Simulation summary

- Sr2TiTaO6 in P4/mmm, +2.25% shear strain between [110] and [001]: PET-OMat-S (machine-learned potential) strain-induced change in total energy 1.585 meV atom⁻¹, stress in shear 1.730 GPa
- Hf3CN2 in Cmcm: PET-OMat-S (machine-learned potential) formation energy per atom -1.59 eV atom⁻¹